We ran r2SCAN meta-GGA on monoclinic Zn5HgO6 (C2/m) and found that its average distance from the Zn site to its 6 nearest neighbors is 2.171 Å.
When monoclinic Zn3Sn3Se5Te (C2/m) is calculated with r2SCAN meta-GGA, the average distance from the Zn site to its 6 nearest neighbors is 2.883 Å.
We ran r2SCAN meta-GGA on monoclinic SnZn5SeTe5 (Cm) and found that its average distance from the Zn site to its 6 nearest neighbors is 2.918 Å.
We ran r2SCAN meta-GGA on monoclinic ZnTiP2O8 (C2/m) and found that its average distance from the Zn site to its 6 nearest neighbors is 2.186 Å.
We ran r2SCAN meta-GGA on monoclinic ordered Zn0.8Hg0.2O (C2/m) and found that its average distance from the Zn site to its 6 nearest neighbors is 2.184 Å.
When monoclinic SrZn5Se6 (C2/m) is calculated with HSE06 hybrid DFT, the average distance from the Zn site to its 6 nearest neighbors is 2.764 Å.
When ZnWO4 (P2/c) is calculated with r2SCAN meta-GGA, the average distance from the Zn site to its 6 nearest neighbors is 2.104 Å.
We ran DFT (PBEsol) on monoclinic ZnHg4Se2Te3 (C2/m) and found that its average distance from the Zn site to its 6 nearest neighbors is 2.770 Å.